Computed values

GaVO4 [Pnc2] by r²SCAN → lowest zone-center optical phonon frequency (negative if imaginary) 138.3 cm⁻¹
SbCl5 [P21/c], at 4 GPa by PET-MAD-S 1.6+D3(BJ) (machine-learned potential) → lowest zone-center optical phonon frequency (negative if imaginary) 43.91 cm⁻¹
CdBeSeTe [R3m] by r²SCAN → lowest zone-center optical phonon frequency (negative if imaginary) 50.31 cm⁻¹
Cs2La2TeSe3 [P3m1] by GGA-PBEsol → lowest zone-center optical phonon frequency (negative if imaginary) 29.57 cm⁻¹
Co2NiPd [P4/nmm] by r²SCAN → lowest zone-center optical phonon frequency (negative if imaginary) 75.30 cm⁻¹
HgBr2 [Cmc21], at a pressure of 1.5 GPa by r²SCAN+D3(BJ) → lowest zone-center optical phonon frequency (negative if imaginary) 18.73 cm⁻¹
La3Zn4Si2 [P-62m] by HSE → lowest zone-center optical phonon frequency (negative if imaginary) 79.01 cm⁻¹
Sr4Ag6AlGa [Fmm2] by PET-OMAD-S (machine-learned potential) → lowest zone-center optical phonon frequency (negative if imaginary) -62.14 cm⁻¹
BaLa2Cu [R-3m] by GGA-PBEsol → lowest zone-center optical phonon frequency (negative if imaginary) 28.63 cm⁻¹
Ti2Nb5 [C2/m] by MACE-MPA-0 (machine-learned potential) → lowest zone-center optical phonon frequency (negative if imaginary) 86.09 cm⁻¹
HfPtIn [P-62m] by MACE-MPA-0 (machine-learned potential) → lowest zone-center optical phonon frequency (negative if imaginary) 57.02 cm⁻¹
Hf2IrSi2 [P4/mbm] by PET-OMat-S (machine-learned potential) → lowest zone-center optical phonon frequency (negative if imaginary) 77.68 cm⁻¹
RbKNaAgF6 [F-43m] by GGA-PBEsol → lowest zone-center optical phonon frequency (negative if imaginary) -33.97 cm⁻¹
Hg3MgS4 [Amm2] by GGA-PBEsol → lowest zone-center optical phonon frequency (negative if imaginary) 17.73 cm⁻¹
Ta3CrW2C3 [P3m1] by GGA-PBEsol → lowest zone-center optical phonon frequency (negative if imaginary) 57.40 cm⁻¹
AgAl2Se4 [P-42m] by HSE → lowest zone-center optical phonon frequency (negative if imaginary) 54.10 cm⁻¹
SiHBr3 [P63], at 2 GPa by rVV10 → lowest zone-center optical phonon frequency (negative if imaginary) 49.41 cm⁻¹
Cu2TiN2 [P-3m1] by GGA-PBEsol → lowest zone-center optical phonon frequency (negative if imaginary) 81.12 cm⁻¹
Cs3SF [Pm-3m] by LDA → lowest zone-center optical phonon frequency (negative if imaginary) 12.64 cm⁻¹
Zr5Cu2In [I4/mmm] by PET-OMat-S (machine-learned potential) → lowest zone-center optical phonon frequency (negative if imaginary) 72.90 cm⁻¹
LaFe2Si [P63/mmc] by HSE (remark: doubtful: the cell isn't fully relaxed) → lowest zone-center optical phonon frequency (negative if imaginary) 57.18 cm⁻¹
Sc3Au4 [I4/mmm] by MACE-MPA-0 (machine-learned potential) → lowest zone-center optical phonon frequency (negative if imaginary) 50.02 cm⁻¹
Pt4Zr4CN [C2/m] by PET-OMat-S (machine-learned potential) → lowest zone-center optical phonon frequency (negative if imaginary) -145.3 cm⁻¹
In2ZnSiO4 [C2/m] by MACE-MPA-0 (machine-learned potential) → lowest zone-center optical phonon frequency (negative if imaginary) 15.83 cm⁻¹
NbIr2Co [Ama2] by PET-OMat-S (machine-learned potential) → lowest zone-center optical phonon frequency (negative if imaginary) 93.69 cm⁻¹
Ca8Te3SeCl8 [C2/m] by SevenNet-0 (machine-learned potential) → lowest zone-center optical phonon frequency (negative if imaginary) -62.76 cm⁻¹
Ta3Ni [Pm-3n] by vdW-DF-cx → lowest zone-center optical phonon frequency (negative if imaginary) 92.81 cm⁻¹
2H-PbI2 by rev-vdW-DF2 → lowest zone-center optical phonon frequency (negative if imaginary) 59.88 cm⁻¹
C12H36Cl12O6S6Tc3 [P-1] by r²SCAN+rVV10 → lowest zone-center optical phonon frequency (negative if imaginary) 28.63 cm⁻¹
WTi5Al2 [P-4m2] by PET-OMat-S (machine-learned potential) → lowest zone-center optical phonon frequency (negative if imaginary) 94.87 cm⁻¹
Cs2AuAs [Cmcm] by SG4 → lowest zone-center optical phonon frequency (negative if imaginary) 33.98 cm⁻¹
Fe4Pt3Mn [Pmmm] by GGA-PBEsol → lowest zone-center optical phonon frequency (negative if imaginary) 80.60 cm⁻¹